DFT results

amorphous In-Ga-Zn oxide (In:Ga:Zn = 1:4:1), In atom (neighbours O at 2.03, 2.09, 2.13, 2.19 and 2.30 Å; nearest metal Ga at 2.83 Å; 2.17 Å from the defect) at an O vacancy (charge +2; the missing O was bonded to 1 In and 2 Ga; nearest metals In at 2.2 Å, Ga at 2.7 Å, Ga at 2.8 Å, In at 3.3 Å and Ga at 3.5 Å); LAK on r2SCAN geometries (remark: such values missed their lab check, which had only other elements; a learned potential made the glass); ¹¹⁵In quadrupolar coupling constant C_Q -303 MHz; quadrupolar asymmetry 0.60
SiO₂(101) (α-cristobalite, 4.9 single silanols/nm²), band of the O-H stretch of hydrogen-bonded OH bonded to Si (one mode per cell) at the reacting site before the step Hf-O-H* + SiH3(NiPr2) → Hf-O-SiH3* + HNiPr2 (earlier: HfCl4 binds at O-H and loses Cl as HCl, then H2O replaces the grafted group's Cl with OH, releasing HCl (three times)), slab model with a cell area of 1.6 nm²; rev-vdW-DF2 (remark: not checked against measurements); IR intensity per cell with the field normal to the surface 240 km/mol
fluorite-type CoSi₂, zinc-vacancy pair (ZnCo–VCo), at the energy minimum of the migration path; RPBE (remark: not checked against measurements); lowest principal value of the force dipole tensor (positive when it dilates the crystal) 1.4 eV; intermediate principal elastic dipole component (sign convention: positive = expansive) 3.4 eV; elastic dipole tensor, max. principal value (> 0 for expansion) 4.0 eV
dissociative electron capture by gaseous VI₃ to give VI₂ + I⁻; CCSD(T)//ωB97X-D3(BJ) (remark: not checked against measurements; some of this molecule's thresholds have a large triples correction); thermochemical threshold at 0 K -0.83 eV
Ti2AlC [P63/mmc], B trapped at a vacancy of C, B next to 6 Ti; RPBE on rescaled r2SCAN geometries (remark: not checked against measurements); binding energy of interstitial boron to the vacancy excluding ZPE (positive for attraction) 1.95 eV; E_b(B–vacancy) for interstitial B (positive = bound, incl. r²SCAN ZPE) 1.90 eV
CH₃C(O)CC(CH)O adsorbed on the Mo (110) facet; optB88-vdW//rev-vdW-DF2 (remark: the same calculation in rev-vdW-DF2 missed its lab check); E_form (ref. CH₄(g), H₂O(g), H₂(g)) 3.41 eV
the reaction C2H5* → C2H4* + H* on Ru/Si-terminated CsCl-type RuSi(110); r2SCAN+rVV10//rev-vdW-DF2 (remark: the same calculation in rev-vdW-DF2 missed its lab check); activation barrier relative to the adsorbed reactant 0.77 eV
Al₃Ru₂ [I4/mmm], tungsten on the ruthenium site (WRu); PBEsol + defect scattering theory (remark: not checked against measurements); Δρ_0,avg/c in the dilute limit 37.1 μΩ cm per at.%
β-Ga2O3 [C2/m], Mg on Ga's site, charge 0, spin 1/2, on the Ga site with 6 O at a mean 2.00 Å, about C1 symmetry; r2SCAN on HSE06 geometries; integrated spin density summed over all Ga sites -0.02 electrons; integrated spin density summed over all Mg sites -0.01 electrons; integrated spin density summed over all O sites 1.03 electrons
the reaction Ru(cyclo[C(CHCH3)CHCHCHCH])* → Ru* + cyclo[C(CHCH3)CHCHCHCH]* on Ru(0001); harmonic transition-state theory on RPBE//rev-vdW-DF2 (remark: the barrier may be too low, as DFT didn't follow the whole path); log10 of the forward rate constant in s⁻¹ at 200 °C 7.9; log10 of the forward rate constant in s⁻¹ at 300 °C 8.8; log10 of the forward rate constant in s⁻¹ at 400 °C 9.4; base-10 logarithm of the per-site reverse rate constant in s⁻¹ at 300 °C and unit coverages 3.9
a-Al₂O₃ (7.2 OH/nm²), reaction [C6H5S]* + MoCl5 → Cl* + [C6H5S]MoCl4 at a full inhibitor layer of benzenethiol (bound by PhSH + OH* → C6H5S* + H2O; 2.7 per nm²), 1.11 nm² slab cell, gas phase at 10 Pa; transition-state theory on HSE06-D3(BJ)//r2SCAN+rVV10 (remark: not checked against measurements; a higher saddle may lie on the way; a lower path may exist; from a constrained structure, not a true saddle; in the adsorbed product the ligand only bridges to the surface; one patch of a glass that a learned potential made; the slab has a lower form; the top may be a constrained point on the way into the layer; with estimated vibrations); log10 of the rate constant of the reverse reaction in s⁻¹ at 400 °C 7.4
(H₂)_i in a-InGaZnO₄, averaged over void-adjacent sites; HISS + transition-state theory with r2SCAN prefactors (remark: a learned potential made the glass; not checked against measurements); lg of the lowest-barrier H₂ → metal–H + hydroxyl rate in s⁻¹, 0 charge state, 100 °C 5.1; lg of the lowest-barrier H₂ → metal–H + hydroxyl rate in s⁻¹, 0 charge state, 250 °C 7.1; lg of the lowest-barrier H₂ → metal–H + hydroxyl rate in s⁻¹, 0 charge state, 400 °C 8.2
sublimation Ga2(OtBu)2(Me)2Cl2(s) → Ga2(OtBu)2(Me)2Cl2(g), molecular solid crystallizing in P21/c, primitive cell containing 2 formula units; rev-vdW-DF2 (remark: this method missed its lab check on differences between like compounds; this functional's sublimation energies depend on the pseudopotentials); electronic sublimation energy (no vibrational corrections) 105.4 kJ mol⁻¹; enthalpy of sublimation at 298 K, estimated as the static sublimation energy minus 2RT 100.5 kJ mol⁻¹; energy required to separate the crystal into isolated molecules frozen at their crystal geometry 109.0 kJ mol⁻¹; negative of the intramolecular strain energy in the crystal -3.6 kJ mol⁻¹
amorphous Ga-Zn oxide (Ga:Zn = 1:2), O atom (bonded to 1 Ga and 3 Zn at 1.93 to 2.15 Å), defect-free, quenched sample 2; DFT-r2SCAN (remark: such values missed their lab check; a learned potential made the glass); ¹⁷O C_Q 1.48 MHz; quadrupolar asymmetry 0.60
atomic I adsorbed on Si-terminated, (111)-oriented C54-TiSi₂ precovered with 15.4 × 10¹⁴ Si atoms/cm², periodic surface cell of 1.36 square nanometres; rev-vdW-DF2 (remark: the surface itself rearranges; the layer rearranges into a lower form than its reference; the layer is metastable); minimum adsorbate–surface I–Si distance 2.48 Å
regular Si-Si bond with added F near the interface of nitrided SiO2 on Si(001), 1.2 Å on the silicon side of interface no. 1; DFT-HSE06 (remark: one site in one model; this method missed its lab check); trap energy E_T − E_V for the +1/-1 transition, referenced to the Si valence band 0.87 eV